Simulation summary

[r2SCAN+rVV10] rhombohedral GeSb3Se6 (space group R3): energy of formation = -0.17 eV/atom
[r2SCAN+rVV10] Rb2ZrTiS5 (space group Cmc21): energy of formation = -1.62 eV/atom
[r2SCAN] LaZrGe3 (space group P63/mmc): energy of formation = -0.81 eV/atom
[r2SCAN+rVV10] CsAlBr4 (space group Pnma): energy of formation = -1.63 eV/atom